{"compound": "pristine Ir(111)", "system": "surface Ir atom (bonded to 9 Ir, and to N of the adsorbate; 0.1 Å above the adsorbate-free surface's top heavy atom) beside the adsorbed product of the step NMe2* → MeN=CH2* + H* (earlier: NMe2 is adsorbed alone), coverage 0.98 per nm²", "method": "RPBE ΔSCF on r2SCAN+rVV10 geometries", "remark": "its lab check passed, but had no case like this; the product may have lower forms", "Ir 4f7/2 core-level binding energy (CLBE, Fermi-level reference, aligned to one measured peak) [eV]": 60.68, "E_B(Ir 4f7/2) − E_B(substrate Ir 4f7/2) [eV]": -0.12}